r2SCAN gives Ca4SiP4 [P42/nmc] a constant-volume specific heat (Cv, 298 K) of 0.647 J g⁻¹ K⁻¹.
HSE06 gives Al1 F4 Rb1 [P4/mmm, #123] an optical permittivity ε_opt of 1.97, a n of 1.40, a n_max − n_min of 0.012, a sub-gap reflectivity R of 0.028 and an electronic contribution to the polarizability of 4.89 Å³ per formula unit.
r2SCAN gives Ca3Sc2(SeO3)6 [R-3c] (at 300 K) a cubic anharmonic force as a percentage of the harmonic force at classical thermal displacements of 16, a % of heat-carrying phonon scattering from 4ph processes of 6 and a tunnelling contribution as a percentage of thermal conductivity of 25.
r2SCAN gives Ni3In2Sn [P6/mmm] a temperature coefficient of resistance (TCR) at 300 K of 0.36 % per K, a volume resistivity at 77 K of 1.5 μΩ·cm, a ρ_wire (8 nm, 300 K, best of three axes) of 12 μΩ·cm, a current-weighted electron mean free path at 300 K of 14 nm, a transport relaxation time τtr (Drude model, 300 K) of 20 fs and a Wiedemann–Franz electronic thermal conductivity at 300 K of 79 W/(m K).